Calculated properties

| compound | space group | system | functional | result |
|---|---|---|---|---|
| SrBiAsO6 | P312 | -2.4% biaxial strain in the (0001) plane | PET-OMAD-S (machine-learned potential) | E(ε) − E(0) 13.86 meV atom⁻¹; average in-plane stress (tensile positive) -6.596 GPa |
| Ca2PF | Pmmn | +2% biaxial strain in the (001) plane | rVV10 | E(ε) − E(0) 5.176 meV atom⁻¹; average in-plane stress (tensile positive) 1.951 GPa |
| NbTaAu2Ag4S8 | P-4m2 | -3% biaxial strain in the (001) plane | r²SCAN | E(ε) − E(0) 9.979 meV atom⁻¹; average in-plane stress (tensile positive) -2.084 GPa |
| GaIn4As4Sb | I-4m2 | +0.75% biaxial strain in the (001) plane | PET-OMAD-S (machine-learned potential) | E(ε) − E(0) 0.643 meV atom⁻¹; average in-plane stress (tensile positive) 0.476 GPa |
| LuNaO2 | P6_3/mmc | -2% uniaxial strain along [1-100] | r²SCAN+rVV10 | E(ε) − E(0) 3.942 meV atom⁻¹; applied uniaxial stress (σ > 0 for tension) -4.833 GPa |
| Zn2Be2TeSe3 | Pm | +2% biaxial strain in the (100) plane, other dimensions held | GGA-PBEsol | E(ε) − E(0) 7.951 meV atom⁻¹; average in-plane stress (tensile positive) 2.936 GPa |
| BaP3 | C2/m | +2% biaxial strain in the (100) plane | PET-OMat-S (machine-learned potential) | E(ε) − E(0) 4.408 meV atom⁻¹; average in-plane stress (tensile positive) 1.377 GPa |
| TiLi2K2Se4 | C222 | +1.5% shear strain between [100] and [001] | r²SCAN | E(ε) − E(0) 0.241 meV atom⁻¹; shear stress τ 0.189 GPa |
| cinnabar cadmium telluride | - | +2.4% biaxial strain in the (10-10) plane | GGA-PBEsol | E(ε) − E(0) 7.335 meV atom⁻¹; average in-plane stress (tensile positive) 1.578 GPa |
| ZnLiRbS2 | C2/c | +4.5% biaxial strain in the (100) plane, other dimensions held | PET-MAD-S 1.6 (machine-learned potential) | E(ε) − E(0) 21.93 meV atom⁻¹; average in-plane stress (tensile positive) 3.189 GPa |
| TaAsO5 | P4/nmm | -3.6% uniaxial strain along [110] | PET-OMAD-S (machine-learned potential) | E(ε) − E(0) 7.614 meV atom⁻¹; applied uniaxial stress (σ > 0 for tension) -5.072 GPa |
| Y2CN2O2 | P-3m1 | +2.25% shear strain between [11-20] and [1-100] | optB88-vdW | E(ε) − E(0) 1.068 meV atom⁻¹; shear stress τ 1.082 GPa |
| NbLi3S3Te | R3m | +2% biaxial strain in the (0001) plane | GGA-PBEsol | E(ε) − E(0) 1.078 meV atom⁻¹; average in-plane stress (tensile positive) 0.303 GPa |
| SnPb4STe4 | R-3m | +2% biaxial strain in the (10-10) plane | PET-OMAD-S (machine-learned potential) | E(ε) − E(0) 3.727 meV atom⁻¹; average in-plane stress (tensile positive) 0.981 GPa |
| Ruddlesden-Popper Sr2TiO4 | I4/mmm | +0.75% shear strain between [001] and [110] | r²SCAN | E(ε) − E(0) 0.173 meV atom⁻¹; shear stress τ 0.544 GPa |
| indium(III) sulfide | Imm2 | -1% uniaxial strain along [100] | PBEsol+D3(BJ) | E(ε) − E(0) 0.564 meV atom⁻¹; applied uniaxial stress (σ > 0 for tension) -0.617 GPa |
| NiAs-type MgTe | P63/mmc | +1% biaxial strain in the (0001) plane | AM05 | E(ε) − E(0) 1.564 meV atom⁻¹; average in-plane stress (tensile positive) 0.968 GPa |
| ZnMoNbTi | P4mm | -3% uniaxial strain along [001] | PET-OMat-S (machine-learned potential) | E(ε) − E(0) 5.477 meV atom⁻¹; applied uniaxial stress (σ > 0 for tension) -3.665 GPa |
| ordered Cd0.4Hg0.6Te | R3m | -2% biaxial strain in the (0001) plane | SevenNet-l3i5 (machine-learned potential) | E(ε) − E(0) 5.875 meV atom⁻¹; average in-plane stress (tensile positive) -1.310 GPa |
| Mg3Te2S | Cc | +1.5% biaxial strain in the (001) plane | GGA-PBEsol | E(ε) − E(0) 2.949 meV atom⁻¹; average in-plane stress (tensile positive) 1.067 GPa |
| Ni2PtAg3Bi6 | R-3 | -1% biaxial strain in the (0001) plane | PET-OMAD-S (machine-learned potential) | E(ε) − E(0) 1.498 meV atom⁻¹; average in-plane stress (tensile positive) -1.058 GPa |
| VSi2 | Fddd | -1% biaxial strain in the (100) plane | SevenNet-l3i5 (machine-learned potential) | E(ε) − E(0) 2.382 meV atom⁻¹; average in-plane stress (tensile positive) -2.998 GPa |
| SnIn2AgAu2 | P-4m2 | -2.25% biaxial strain in the (001) plane | PET-OMAD-S (machine-learned potential) | E(ε) − E(0) 3.164 meV atom⁻¹; average in-plane stress (tensile positive) -0.960 GPa |
| Zn3MgNa2K2P4 | Fmm2 | +2% uniaxial strain along [100] | r²SCAN | E(ε) − E(0) 2.040 meV atom⁻¹; applied uniaxial stress (σ > 0 for tension) 1.478 GPa |